With DFT-PBEsol, we obtain for the band of the symmetric N-H stretch of weakly hydrogen-bonded NH2 bonded to Si (one mode per cell) at the reacting site after the step N-H* + SiMe3Cl → N-SiMe3* + HCl on β-Si3N4(0001) surface terminated with 6.0 NH2 and 6.0 NH per nm² (slab model with a cell area of 1.5 nm²) (remark: the product may have lower forms) a mean internuclear distance r of the bonds taking part in the stretch of 1.022 Å.
With DFT-PBEsol, we obtain for the band of the antisymmetric Si-H stretch of SiH2 bonded to C and Si (one mode per cell) at the reacting site after the step Si2H6(g) → Si2H5* + H* (at the two atoms of one dimer (bare Si and bare C)) on silicon (001) (clean, 2x1 reconstruction) (slab model with a cell area of 2.4 nm²) (remark: the product may have lower forms) a mean internuclear distance r of the bonds taking part in the stretch of 1.503 Å.
With HSE06-D3(BJ), we obtain for the band of the symmetric N-H stretch of weakly hydrogen-bonded NH2 bonded to Si (the higher in wavenumber of 2 such; 3 modes per cell) at the reacting site before the step N-H* + HfCl4 → N-HfCl3* + HCl on (101)-oriented alpha-cristobalite SiO2 with 4.9 surface NH2 sites per nm² (slab model with a cell area of 1.6 nm²) (remark: one of several forms of this termination) a mean internuclear distance r of the bonds taking part in the stretch of 1.013 Å.
Calculations on the band of the Si-H stretch of SiH bonded to two Ge (one mode per cell) at the reacting site after the step H* + H* → H2(g) (with both atoms from the first of two neighbouring top atoms that aren't dimerised (SiH-H and SiH-H); each site atom also has an outer H) on H-covered Ge(001)-2×1, with its top layer of Si (slab model with a cell area of 2.6 nm²) with r2SCAN+rVV10 (remark: the product may have lower forms) yield a mean internuclear distance r of the bonds taking part in the stretch of 1.492 Å and a Cartesian harmonic force constant k coupling the two atoms along their bond of 16.4 eV/Å².